With rev-vdW-DF2, we obtain for Zr₃S₅Te (space group R3) a harmonic mean of the directional hole effective masses of 0.394 m0.

Calculations on hieratite (potassium fluorosilicate) with DFT-LDA (remark: doubtful) yield a harmonic mean of the directional hole effective masses of 4.309 m0.

With vdW-DF3-opt2, we obtain for a two-dimensional crystal of Ge₂ZrF₈ (space group C2/m) (number of layers: 2) (remark: doubtful) a harmonic mean of the directional hole effective masses of 2.094 m0.

Calculations on Cs₂PdH₄ (cesium palladium hydride) (space group P4₂/mnm) with r²SCAN (remark: doubtful) yield a harmonic mean of the directional hole effective masses of 8.232 m0.